Computed values

B2O3 [P212121] by r2SCAN -> bulk modulus 175 GPa; vs experiment: B2O3 (amorphous): bulk modulus 12.1 GPa (293 K)
CoAuSn4 [P4/mmm, #123] by r2SCAN -> bulk modulus 68.7 GPa
Bi5Zr2O12 [C2/m] by r2SCAN -> bulk modulus 79.1 GPa
C11H9CeN2O7 [P-1] by r2SCAN+rVV10 -> bulk modulus 24.1 GPa
β-K3AlF6 by r2SCAN -> bulk modulus 43.1 GPa
MgCoGa2 [P2_1/c, #14] by r2SCAN -> bulk modulus 98.2 GPa
Hf7TiO16 [P-1] by r2SCAN -> bulk modulus 190 GPa
Sr2La6Cu7FeO20 [Pm] by r2SCAN+U -> bulk modulus 147 GPa
V4C2PS [P-6m2, #187] by r2SCAN -> bulk modulus 220 GPa
AlPO4-31 by r2SCAN -> bulk modulus 18.5 GPa; vs experiment: AlPO4 (α-quartz type, P3121): bulk modulus 29.3 GPa (298 K, adiabatic, Hill average from single-crystal constants, ultrasonic pulse)
Ti2V2N3 [C2/m, #12] by r2SCAN -> bulk modulus 230 GPa
TiPd12Au3 [P4/mmm, #123] by r2SCAN -> bulk modulus 179 GPa
GeVTe3 [P-1, #2] by r2SCAN+rVV10 -> bulk modulus 20.9 GPa
La2ScAlO6 [P2_1/c, #14] by r2SCAN -> bulk modulus 178 GPa
Rh5PtGa4 [P4/mmm, #123] by r2SCAN -> bulk modulus 215 GPa
arsenopyrite-type RhSb2 by r2SCAN -> bulk modulus 113 GPa
Li2ZrF6 [C2/c, #15] by r2SCAN -> bulk modulus 72.7 GPa
Cu2AlBSe4 [I-4, #82] by r2SCAN -> bulk modulus 83.1 GPa
Sr4Sn4O11 [P1, #1] by r2SCAN -> bulk modulus 95.2 GPa
Ti6Zn5Ga [Cmmm, #65] by r2SCAN -> bulk modulus 124 GPa
CaRh3C [Pm-3m] by r2SCAN -> bulk modulus 186 GPa
LuAlO3 [Imma] by r2SCAN -> bulk modulus 207 GPa
Ca2Nb2O7 [P21] by r2SCAN -> bulk modulus 121 GPa
Na2In(CO3)(PO4) [P2_1/m, #11] by r2SCAN -> bulk modulus 39.0 GPa
CuP15 [P-1] by r2SCAN+rVV10 -> bulk modulus 19.6 GPa
YRhPO [P4/nmm, #129] by r2SCAN -> bulk modulus 104 GPa
Mg4ZrPt5 [P4/mmm] by r2SCAN -> bulk modulus 135 GPa
Sr3Mn2RhO9 [P-3m1, #164] by r2SCAN+U -> bulk modulus 166 GPa
Ag2SnTe3 [Cc, #9] by r2SCAN+rVV10 -> bulk modulus 39.0 GPa
ZnSeO3 [Pnma, #62] by r2SCAN -> bulk modulus 94.0 GPa
CaBiF5 [C2/c, #15] by r2SCAN -> bulk modulus 51.7 GPa
Ti3Nb3Sn2 [Pmm2] by r2SCAN -> bulk modulus 136 GPa